2H-MoS₂, substitutional carbon on the sulfur site paired with substitutional chlorine on the sulfur site, 2H polytype, at the measured lattice, charge +1, C3v symmetry, local vibrational mode: the highest of 2 by DFT-r2SCAN → kinetic energy distribution (KED) fraction for the C atom in the defect 0.90, squared amplitude of the normalized mass-weighted eigenvector on a Mo atom 2.00 Å from the defect C 0.03, fraction of the mode's kinetic energy on a Mo atom 2.01 Å from the defect's C atom (larger fraction of 2 such atoms) 0.03, mode KE fraction on one Mo at 2.01 Å from defect C (lower of 2 values) 0.03, polar angle θ of the displacement relative to c (defect C) 3 degrees
(Ga, Gd)-codoped w-AlN with Ga on 4.17% and Gd on 4.17% of cation sites, stress-free, one quasi-random Al44Ga2Gd2N48 cell, lowest unconstrained path found for polarization reversal in 48 formula units by HSE06 on r²SCAN+rVV10 geometries (remark: 4f levels left out) → calculated band gap E_g (at the transition state) 4.60 eV
bare Rh(111), N atom (in CH3N; bonded to C, and to 3 Rh of the surface) of the adsorbed product of the step NMe2* → NMe* + CH3* (earlier: NMe2 is adsorbed alone), coverage 1.01 per nm² by RPBE ΔSCF on r²SCAN+rVV10 geometries (remark: its lab check passed, but had no case like this; the product may have lower forms) → N 1s core-level binding energy relative to E_F (calibrated against one experimental peak) 398.09 eV
bare β-Ga₂O₃ (010) surface, C atom (bonded to 3 H and Si; one of 3 alike) of intact adsorbed SiMe3Cl, coverage 0.73 per nm² by PBEsol ΔSCF on r²SCAN+rVV10 geometries (remark: its lab check passed, but had no case like this; the surface is metastable, as it has a lower form; at best metastable, as a reacted form is lower) → C 1s core ionization energy (relative to the vacuum level of the surface with no adsorbate, calibrated using one experimental peak) 290.83 eV
Si (space group Fd-3m), Si interstitial at the perfect screw (0°) dislocation, Burgers vector 1/2⟨110⟩, line along ⟨110⟩, core structure: glide set, reconstructed with a double period, one defect per 15.4 Å of line by DFT-r2SCAN → distance of the lowest-energy site from the dislocation core centre, charge state 0 0.8 Å, ΔV/V (Voronoi) of its most favorable site in the clean core (q = 0) 3.8 %
sublimation Hf2(C8H20N2Si)4(s) → Hf2(C8H20N2Si)4(g) (C8H20N2Si has SMILES CC(C)[N-][Si](C)(C)[N-]C(C)C), molecular crystal, space group P21/c, 4 formula units per primitive cell, hypothetical packing copied from the Zr analogue by rev-vdW-DF2 (remark: this method missed its lab check on differences between like compounds; this functional's sublimation energies depend on the pseudopotentials) → static sublimation energy without vibrational contributions 193.2 kJ/mol, estimated sublimation enthalpy ΔH_sub at 298 K (static ΔE_sub − 2RT) 188.2 kJ/mol, E(unrelaxed isolated molecule) − E(crystal per molecule) 202.4 kJ/mol, energy change upon gas-phase geometry optimization of a molecule extracted from the crystal -9.2 kJ/mol
gaseous AcOnBu, name: butyl acetate by G0W0@ωB97X-D3(BJ)//ωB97X-D3(BJ) → E_B of occupied level 7 (numbered from the HOMO, degenerate levels grouped) 13.4 eV, E_B of occupied level 8 (numbered from the HOMO, degenerate levels grouped) 13.9 eV, E_B of occupied level 9 (numbered from the HOMO, degenerate levels grouped) 14.6 eV, E_B of occupied level 10 (numbered from the HOMO, degenerate levels grouped) 14.9 eV, E_B of occupied level 11 (numbered from the HOMO, degenerate levels grouped) 15.3 eV, E_B of occupied level 12 (numbered from the HOMO, degenerate levels grouped) 16.0 eV
amorphous gallium zinc oxide with an atomic Ga:Zn ratio of 5:1, Zn atom (bonded to 4 O at 1.91 to 2.03 Å), defect-free, quenched sample 3 by LAK on r²SCAN geometries (remark: such values missed their lab check; a learned potential made the glass) → QCC C_Q for Zn-67 -16.8 MHz